Q: What does r2SCAN give for a (10-10)-oriented surface of trigonal Sc2Rh3Zn [#164]?
A: The surface energy γ is 2.0 J m-2.

Task: estimate the r2SCAN+U+rVV10 result for a (11-21)-oriented surface of trigonal PbMn2Cl6 [#162].
Answer: surface energy γ 0.4 J m-2

Q: What does r2SCAN+rVV10 give for the (110) surface of SrBi2Nb2O9 [Cmc21]?
A: The surface energy γ is 1.1 J m-2.

Q: What does r2SCAN give for the (101) surface of TiVAl2 [P4/mmm]?
A: The surface energy γ is 2.0 J m-2.

Task: estimate the r2SCAN result for the (001) surface of Hf2CoAl8 [P4/mmm] (no spin).
Answer: surface energy γ 1.7 J m-2

Task: estimate the r2SCAN result for a (110)-oriented surface of tetragonal Cr8Rh [#139].
Answer: surface energy γ 2.4 J m-2

Task: estimate the r2SCAN result for a (100)-oriented surface of cubic MoZn3 [#221].
Answer: surface energy γ 2.2 J m-2

Q: What does r2SCAN give for a (011)-oriented surface of orthorhombic Fe13Zn3 [#38]?
A: The surface energy γ is 1.9 J m-2.

Q: What does r2SCAN give for a (110)-oriented surface of monoclinic Ag2SiS3 [#9]?
A: The surface energy γ is 0.3 J m-2.

Task: estimate the r2SCAN result for a (10-11)-oriented surface of rhombohedral ScAlO3 [#148].
Answer: surface energy γ 1.7 J m-2

Task: estimate the r2SCAN result for a (30-31)-oriented surface of hexagonal CaAg2Al3 [#191].
Answer: surface energy γ 1.1 J m-2

Task: estimate the r2SCAN result for a (11-23)-oriented surface of ferroelectric LiNbO3.
Answer: surface energy γ 1.2 J m-2

Task: estimate the r2SCAN+rVV10 result for a (111)-oriented surface of cubic NbW3 [#225].
Answer: surface energy γ 4.0 J m-2

Task: estimate the r2SCAN result for a (001)-oriented surface of tetragonal Ca3Ga2Ge2SiO12 [#142].
Answer: surface energy γ 1.6 J m-2

Task: estimate the r2SCAN+rVV10 result for the (010) surface of Bi2O2S [Pnnm] (remark: may be polar).
Answer: surface energy γ 1.6 J m-2

Task: estimate the r2SCAN+rVV10 result for a (130)-oriented surface of orthorhombic AgPtAsS2 [#36].
Answer: surface energy γ 0.9 J m-2

Q: What does r2SCAN+U give for the (0001) surface of Mn3TeO6 [R-3]?
A: The surface energy γ is 0.9 J m-2.

Q: What does r2SCAN+rVV10 give for a (10-12)-oriented surface of trigonal RbSc(SO4)2 [#164]?
A: The surface energy γ is 0.5 J m-2.

Task: estimate the r2SCAN result for a (10-16)-oriented surface of hexagonal CaGaSn [#194].
Answer: surface energy γ 0.8 J m-2

Task: estimate the r2SCAN result for a (100)-oriented surface of argyrodite-type Ag8SiS6 [#33] (remark: perhaps lowered by a distortion).
Answer: surface energy γ 0.4 J m-2

Q: What does r2SCAN give for a (121)-oriented surface of orthorhombic Lu2MgS4 [#62]?
A: The surface energy γ is 0.8 J m-2.

Task: estimate the r2SCAN result for a (211)-oriented surface of filled skutterudite Co4SnSb12 (no spin).
Answer: surface energy γ 0.8 J m-2

Task: estimate the r2SCAN+rVV10 result for a (112)-oriented surface of tetragonal CdIn2Se4 [#111].
Answer: surface energy γ 0.6 J m-2

Task: estimate the r2SCAN result for a (107)-oriented surface of tetragonal Co2Al3 [#139].
Answer: surface energy γ 1.9 J m-2

Q: What does r2SCAN give for a (101)-oriented surface of orthorhombic Pr2Ga2Ge [#71]?
A: The surface energy γ is 0.8 J m-2.

Q: What does r2SCAN give for a (110)-oriented surface of tetragonal CaNdAlO4 [#107]?
A: The surface energy γ is 1.5 J m-2.

Task: estimate the r2SCAN result for a (001)-oriented surface of tetragonal DyZrSn [#139].
Answer: surface energy γ 0.8 J m-2

Task: estimate the r2SCAN result for a (111)-oriented surface of orthorhombic Ti3MnB4 [#47].
Answer: surface energy γ 2.9 J m-2

Q: What does r2SCAN+rVV10 give for the (01-12) surface of Rb3CuTe2 [R-3c]?
A: The surface energy γ is 0.3 J m-2.

Task: estimate the r2SCAN result for the (110) surface of Hf6Os7Al16 [Fm-3m].
Answer: surface energy γ 2.0 J m-2

Q: What does r2SCAN give for the (111) surface of Lu2Si2O7 [C2/m]?
A: The surface energy γ is 1.4 J m-2.

Q: What does r2SCAN give for a (110)-oriented surface of triclinic CdSnGeAsP [#1]?
A: The surface energy γ is 0.6 J m-2.